DFT results

When Zn3SnTe4 (P-43m) is calculated with r²SCAN, the density is 5.249 g/cm³, the mean distance to the nearest neighbour is 2.735 Å, the lattice constant a is 6.391 Å and the mean distance from the Sn site to its 4 nearest neighbours is 3.020 Å.
When Ti3TaAl2C2 (P3m1) is calculated with PBEsol, the lowest optical phonon at the zone centre (negative if imaginary) is 86.01 cm⁻¹.
When ordered Rb0.75K0.25H (Cmmm) is calculated with HSE06 (remark: doubtful), the hole mass (harmonic mean over directions) is 1.002 m_e.
We ran r2SCAN-L on Mn2GaSi (Cmmm) and found that its density of states within about 0.4 eV of the Fermi level is 0.548 states/eV per atom, its spin polarisation near the Fermi level is -42.29 % and its largest spin moment on one atom is 2.177 μB.
We ran r²SCAN on Cu4NbIn (F-43m) and found that its density is 9.086 g/cm³, its mean distance to the nearest neighbour is 2.598 Å, its lattice constant a is 6.963 Å and its mean distance from the In site to its 16 nearest neighbours is 2.920 Å.
We ran r²SCAN on AuLa3 (P4/mmm) and found that its resistivity times mean free path, ρλ (in the basal plane) is 9.958 10⁻¹⁶ Ω m² and its resistivity times mean free path, ρλ (along c) is 13.59 10⁻¹⁶ Ω m².
When rock-salt gallium nitride (-1% strain applied along the [001] axis) is calculated with BEEF-vdW, the energy relative to the unstrained cell is 0.670 meV/atom and the uniaxial stress, positive in tension is -2.164 GPa.
When NaO (sodium peroxide) (P-6m2) is calculated with AFQMC, the cohesive energy is 3.141 eV/atom.